Task: estimate the r²SCAN result for the 10 O atoms (those within 4 Å of the defect) at interstitial H (charge -1; as H on metal; nearest metals In at 1.8 Å, Zn at 2.0 Å, Zn at 2.4 Å, Zn at 2.5 Å and In at 3.2 Å) in amorphous InGaZnO4 with a low mass density of 5.24 g cm⁻³ (remark: not checked against measurements; a learned potential made the glass; usually not the lowest form at this charge; without the cell's charged background, about 0.2 eV higher per unit of positive charge).
Answer: mean O 1s ΔBE (initial state, same atoms, defective minus defect-free) -0.27 eV